HSE06 hybrid DFT gives an In atom occupying a Hg lattice site (site 1 of 3) in Hg₆CdSeTe₆ (Imm2, #44) (1 in every 12 substituted) (remark: doubtful: it includes the strain energy of another functional's geometry) a ΔE_sub of 0.14 eV.

HSE06+D3(BJ) gives a Sb atom occupying a Se lattice site (site 4 of 6) in TiHf₃S₂Se₆ (P3m1, #156) (1 in every 18 substituted) a ΔE_sub of 2.92 eV.

r2SCAN meta-GGA gives a Ni atom occupying an Au lattice site (site 1 of 2) in InAu₄Sb (P2/c, #13) (1 in every 16 substituted) a ΔE_sub of 0.21 eV.

MACE-MPA-0 (machine-learned potential) gives Cu substituting for Pd (site 1 of 2) in TiAl3-type Pd3In (I4/mmm) (1 in 24) a ΔE_sub of 0.16 eV.

GGA-PBEsol gives an O atom occupying a P lattice site in NiAs-type aluminum monophosphide (1 in every 24 substituted) (remark: doubtful: two programs disagree under PBEsol) a ΔE_sub of -2.99 eV.

rMS-RPBEl gives an Ir atom occupying a Fe lattice site in iron monoaluminide (FeAl) (Pm-3m, #221) (1 in every 16 substituted) (remark: doubtful: it includes the strain energy of another functional's geometry) a ΔE_sub of -1.92 eV.

HSE06 hybrid DFT predicts that an Au atom occupying a Mn lattice site in MnSc₂S₄ (C2/m, #12) (1 in every 4 substituted) has a ΔE_sub of 3.53 eV.

r²SCAN+D3(BJ) gives P substituting for Se in HfSn2Se6 (R-3) (1 in 24) a ΔE_sub of 2.16 eV.

r²SCAN+SOC gives an Au atom occupying a Pt lattice site (next to 3 Ca, 4 Pt, 3 Sn and 1 Y) in Sn₂Pt₄YCa (P-6m2, #187) (1 in every 16 substituted) a ΔE_sub of 0.30 eV.

rev-vdW-DF2 gives a Te atom occupying a Se lattice site in Sc₅Se₄ (I4/m, #87) (1 in every 12 substituted) (remark: doubtful: it includes the strain energy of another functional's geometry) a ΔE_sub of 0.75 eV.

MS-PBEl predicts that a Ba atom occupying a K lattice site in KIBr₆ (C2/m, #12) (1 in every 4 substituted) (remark: doubtful: it includes the strain energy of another functional's geometry) has a ΔE_sub of -1.92 eV.

r2SCAN meta-GGA gives a Te atom occupying a Sb lattice site in famatinite (Cu₃SbS₄) (1 in every 4 substituted) a ΔE_sub of 1.36 eV.

SOGGA11 gives a Sn atom occupying a Sb lattice site in Au₃Sb₂ (Ibam, #72) (1 in every 12 substituted) (remark: doubtful: it includes the strain energy of another functional's geometry) a ΔE_sub of -0.40 eV.

MS-B86bl predicts that a Lu atom occupying a Sr lattice site in strontium tungsten oxide (SrWO₄) (C2/c, #15) (1 in every 4 substituted) (remark: doubtful: it includes the strain energy of another functional's geometry) has a ΔE_sub of 1.55 eV.

SevenNet-l3i5 (machine-learned potential) predicts that a Rh atom occupying a Co lattice site (16-fold site) in Co₅Hf (F-43m, #216) (1 in every 20 substituted) has a ΔE_sub of -0.70 eV.

AM05 gives a Zr atom occupying a vanadium lattice site in WVNb₂ (P4/mmm, #123) (1 in every 8 substituted) (remark: not the ground state; doubtful: it includes the strain energy of another functional's geometry) a ΔE_sub of 0.45 eV.

GGA-PBEsol predicts that a Zr atom occupying an Y lattice site in Al₂Ni₆Y₃ (Im-3m, #229) (1 in every 12 substituted) has a ΔE_sub of 0.02 eV.

DFT-LDA predicts that a Ta atom occupying a Ti lattice site in Ti₂HfScSb₂ (I4mm, #107) (1 in every 10 substituted) (remark: doubtful: it includes the strain energy of another functional's geometry) has a ΔE_sub of 0.55 eV.

r²SCAN+D3(BJ)+SOC predicts that a K atom occupying a Sr lattice site in Cu₂AgSrSb₂ (P-3m1, #164) (1 in every 4 substituted) (remark: doubtful: it includes the strain energy of another functional's geometry) has a ΔE_sub of 1.54 eV.

HSE06 hybrid DFT predicts that a Ta atom occupying a Sc lattice site in ZnAu₂Sc (Fm-3m, #225) (1 in every 8 substituted) has a ΔE_sub of 2.32 eV.

r2SCAN meta-GGA predicts that a Sr atom occupying a Ca lattice site in GaNi₃Ca₂Si₄ (P-4m2, #115) (1 in every 8 substituted) has a ΔE_sub of 0.47 eV.

r2SCAN meta-GGA gives an Au atom occupying a Ru lattice site (site 2 of 2) in 6H-barium ruthenium trioxide (P6₃/mmc, #194) (1 in every 6 substituted) a ΔE_sub of 3.47 eV.

r²SCAN+rVV10 predicts that Fe substituting for Mo in Nb2TiMoC4 (I-4m2) (1 in 4) has a ΔE_sub of 1.73 eV.

PET-MAD-S 1.6 (machine-learned potential) predicts that Cl substituting for Se (site 2 of 3) in beta-Ga2Se3 (Cc) (1 in 30) has a ΔE_sub of 0.03 eV.